{"formula": "Nb-doped β-Ga2O3 (C2/m, 1.67% of Ga sites substituted, 6.3×10²⁰ cm⁻³)", "case": "periodic array of neutral dopants, site beside 6 O, at the undoped r2SCAN lattice, site symmetry m, no spin-orbit coupling", "xc": "r2SCAN meta-GGA", "remark": "not checked against measurements; dopant states pin the Fermi level, so the carrier count is an estimate", "centre energy of the second-lowest majority-spin Nb d band in the conduction band relative to E_v [eV]": 3.91, "E − E_V at the bottom of the second-lowest majority-spin Nb d conduction-band level [eV]": 3.80, "top of the second-lowest majority-spin Nb d-derived conduction-band level, measured from the valence band maximum [eV]": 3.99, "occupation of the second-lowest Nb-d state within the conduction band (majority-spin channel) [%]": 2, "Nb character of the second-lowest majority-spin Nb d resonance in the conduction band [%]": 77}